Calculated properties

According to PET-OMAD-S (machine-learned potential), Pt3PdGeSi3 in Pm (+3% biaxial strain in the (010) plane, other dimensions held) has an elastic strain energy of 28.79 meV atom⁻¹ and a mean biaxial stress (tension positive) of 9.452 GPa.
According to rigid-ion Morse (force field), delafossite CuAlO2 in R-3m (+2.4% biaxial strain in the (0001) plane) has an elastic strain energy of 12.93 meV atom⁻¹ and a mean biaxial stress (tension positive) of 8.341 GPa.
According to PET-OMat-S (machine-learned potential), MoPt2Si3 in Pmc21 (-1.5% uniaxial strain along [001]) has an elastic strain energy of 2.387 meV atom⁻¹ and a uniaxial stress (tension positive) of -3.510 GPa.
At the EAM (force field) level, WMo in Cmmm (+1.5% shear strain between [100] and [001]) shows an elastic strain energy of 1.480 meV atom⁻¹ and a shearing stress of 1.996 GPa.
According to PET-OMat-S+D3(BJ) (machine-learned potential), YSc2N3 in C2/m (+2% biaxial strain in the (100) plane) has an elastic strain energy of 12.47 meV atom⁻¹ and a mean biaxial stress (tension positive) of 7.900 GPa.
According to PBEsol, YScAlN3 in Imm2 (-2% biaxial strain in the (010) plane) has an elastic strain energy of 13.44 meV atom⁻¹ and a mean biaxial stress (tension positive) of -9.725 GPa.
At the PBE level, HZO in Pmmn (+0.8% biaxial strain in the (001) plane) shows an elastic strain energy of 2.231 meV atom⁻¹ and a mean biaxial stress (tension positive) of 4.273 GPa.
According to rev-vdW-DF2, WMoTe4 in P-6m2 (+3% biaxial strain in the (0001) plane) (remark: doubtful) has an elastic strain energy of 20.20 meV atom⁻¹.
According to PET-MAD-S 1.6 (machine-learned potential), Hf3ZrO8 in P-42m (+2% biaxial strain in the (001) plane) has an elastic strain energy of 16.12 meV atom⁻¹ and a mean biaxial stress (tension positive) of 11.24 GPa.
According to MACE-MPA-0 (machine-learned potential), ZrVSiGe in Pmm2 (+1.2% biaxial strain in the (001) plane) (remark: doubtful: it relaxed to a cell whose proportions differ from the given one's by over 8%) has an elastic strain energy of 2.695 meV atom⁻¹ and a mean biaxial stress (tension positive) of 2.127 GPa.
According to MACE-MPA-0 (machine-learned potential), wurtzite beryllium selenide (+3% biaxial strain in the (0001) plane, other dimensions held) has an elastic strain energy of 19.60 meV atom⁻¹ and a mean biaxial stress (tension positive) of 5.522 GPa.
At the PET-OMat-S (machine-learned potential) level, Mn4InAlB4 in Cmmm (+1.5% shear strain between [001] and [100]) shows an elastic strain energy of 0.922 meV atom⁻¹ and a shearing stress of 2.023 GPa.
At the PET-OMat-S (machine-learned potential) level, CsYHgSe3 in Cmcm (-1% biaxial strain in the (001) plane) shows an elastic strain energy of 1.035 meV atom⁻¹ and a mean biaxial stress (tension positive) of -0.515 GPa.
At the GFN1-xTB (tight binding) level, a 2D form of MoW3S2Se6 (-1.5% biaxial strain in its plane) shows an elastic strain energy of 5.349 meV atom⁻¹ and a mean normal membrane stress (tension positive) of -1.894 N/m.
At the PBE level, SnGeO4 in Cmmm (+1.5% uniaxial strain along [010]) shows an elastic strain energy of 2.464 meV atom⁻¹ and a uniaxial stress (tension positive) of 5.050 GPa.
At the PBEsol level, Mg3Ti2O7 in Cmc21 (+2.4% biaxial strain in the (001) plane) shows an elastic strain energy of 9.833 meV atom⁻¹ and a mean biaxial stress (tension positive) of 6.636 GPa.